Simulation summary

Q: What does hybrid DFT (HSE06) give for GdScCu4 (Pmma) (remark: doubtful: it includes the strain energy of another functional's geometry)?
A: The configurational energy (Pmna ordering taken as zero) is -8.388 meV/atom.